Simulation summary

- monoclinic zirconia (P2$_{1}$/c, No. 14), calcium-on-zirconium substitution (CaZr), charge -1, spin 1/2, about C1 symmetry, nucleus: Zr with 7 O at 2.03 to 2.31 Å, 4.55 Å from the atom with the most spin: r2SCAN on HSE06 geometries (remark: this charge is never the stable one; the isotropic part lacks core polarization; in a test radical the isotropic part was over 25% off the all-electron value) ⁹¹Zr dipolar hyperfine term T (A∥ = a$_{iso}$ + 2T) -0.47 MHz
- ordered Hf$_{0.5}$Zr$_{0.5}$O$_{2}$ (Pc, No. 7), tantalum–aluminum complex (TaHf–AlHf), polar orthorhombic phase, Hf and Zr in alternate (001) planes, charge +1, spin 1/2, about C1 symmetry, nucleus: Zr with 7 O at 2.01 to 2.37 Å, 2.37 Å from the atom with the most spin: HSE (remark: the isotropic part lacks core polarization) ⁹¹Zr dipolar hyperfine term T (A∥ = a$_{iso}$ + 2T) -0.47 MHz